First-principles data

We ran r²SCAN on MgCd2ZnSO3 (Pm) (+1.6% uniaxial strain along [010], other dimensions held) and found that its lowest q = 0 optical phonon frequency ν$_{opt}$ (minus sign if imaginary) is 65.47 1/cm.

We ran GGA-PBEsol on tetragonal AuGa$_{5}$Te$_{8}$ (P$\bar{4}$2m) and found that its lowest q = 0 optical phonon frequency ν$_{opt}$ (minus sign if imaginary) is 28.74 1/cm, its mean phonon thermal conductivity κ$_{ph}$ at a temperature of 300 K is 1.702 W m-1 K-1 and its κ$_{ph}$(300 K) perpendicular to the c axis is 2.056 W m-1 K-1.

When A15 V$_{3}$Pt (+2.4% biaxial strain in the (001) plane) is calculated with r²SCAN, the lowest q = 0 optical phonon frequency ν$_{opt}$ (minus sign if imaginary) is 82.21 1/cm.

When monoclinic Na$_{2}$MgSnTe$_{4}$ (P2/m) is calculated with GGA-PBEsol, the lowest q = 0 optical phonon frequency ν$_{opt}$ (minus sign if imaginary) is 34.45 1/cm.

We ran PET-OMAD-S (machine-learned potential) on monoclinic Zr$_{2}$CoNi (P2$_{1}$/m) (at 12 GPa) and found that its lowest q = 0 optical phonon frequency ν$_{opt}$ (minus sign if imaginary) is 112.6 1/cm.

We ran r²SCAN on monoclinic BaGeAs$_{2}$O$_{8}$ (C2/m) (-3% biaxial strain in the (001) plane, other dimensions held) and found that its lowest q = 0 optical phonon frequency ν$_{opt}$ (minus sign if imaginary) is 82.66 1/cm, its one-third of the trace of the high-frequency dielectric tensor is 3.161 and its polarization-averaged long-wavelength refractive index is 1.778.

We ran WC on tetragonal MgIn$_{2}$Se$_{4}$ (I$\bar{4}$2m) and found that its lowest q = 0 optical phonon frequency ν$_{opt}$ (minus sign if imaginary) is 62.24 1/cm.

When Hf2SnSiO8 (Cmm2) (on the lattice of Hf2SnTiO8) is calculated with PET-OMat-S (machine-learned potential), the lowest q = 0 optical phonon frequency ν$_{opt}$ (minus sign if imaginary) is 82.59 1/cm.

When wurtzite ZnTe (+3% biaxial strain in the (11-20) plane) is calculated with bond-order (force field), the lowest q = 0 optical phonon frequency ν$_{opt}$ (minus sign if imaginary) is 51.41 1/cm.

When monoclinic Ba$_{2}$V$_{3}$O$_{9}$ (P2$_{1}$) is calculated with PET-OMat-S (machine-learned potential), the lowest q = 0 optical phonon frequency ν$_{opt}$ (minus sign if imaginary) is 55.03 1/cm.

We ran r²SCAN on tetragonal Hf$_{2}$SnSb$_{3}$ (P$\bar{4}$m2) (+1.5% biaxial strain in the (100) plane) and found that its lowest q = 0 optical phonon frequency ν$_{opt}$ (minus sign if imaginary) is 52.18 1/cm.

When V2O5 (P-1) (-2% uniaxial strain along [100]) is calculated with rVV10, the lowest q = 0 optical phonon frequency ν$_{opt}$ (minus sign if imaginary) is 75.24 1/cm.